Simulation summary

* TiAuB (space group P3̄m1): MACE-MPA-0 (machine-learned potential) (remark: without LO-TO splitting) ω_max(Γ) 762 cm-1
* CsNa₂As (space group R3̄m): PBEsol (remark: without LO-TO splitting) ω_max(Γ) 197 cm-1
* Ni5Al3 (space group Cmmm), +1% biaxial strain in the (010) plane: CHGNet 0.3.0 (machine-learned potential) (remark: doubtful: it relaxed to a cell whose proportions differ from the given one's by over 8%; without LO-TO splitting) ω_max(Γ) 332 cm-1
* CsGeO₆I (space group P312), lattice fixed to that of RbGeO₆I: r2SCAN (remark: without LO-TO splitting) ω_max(Γ) 732 cm-1